CoFe3PdNi3 [Imm2]
functional: PBEsol
density ρ: 9.279 g/cm³
average nearest-neighbor distance ⟨dNN⟩: 2.488 Å
lattice parameter a: 3.548 Å
lattice constant b: 3.557 Å
cell length c: 14.44 Å
mean bond length between the Co site and its 12 nearest neighbours: 2.521 Å

AgCSe3 [R-3c, no. 167]
functional: r²SCAN
density ρ: 5.307 g/cm³
average nearest-neighbor distance ⟨dNN⟩: 2.027 Å
lattice parameter a: 6.176 Å
cell length c: 20.27 Å
mean radius of the first coordination shell around the selenium site: 1.846 Å

MoCo3 [P-6m2, no. 187]
functional: PBEsol
density ρ: 9.644 g/cm³
average nearest-neighbor distance ⟨dNN⟩: 2.472 Å
lattice parameter a: 2.581 Å
cell length c: 8.142 Å
mean bond length between the Mo site and its 12 nearest neighbours: 2.596 Å

MgTaCu4 [F-43m, no. 216], -0.75% biaxial strain in the (001) plane
functional: r²SCAN
density ρ: 9.438 g/cm³
average nearest-neighbor distance ⟨dNN⟩: 2.554 Å
shortest Ta–X distance (X in the first shell): 2.835 Å
longest Ta bond length in the first coordination shell: 2.972 Å
strain along the (001) plane normal: 0.788 %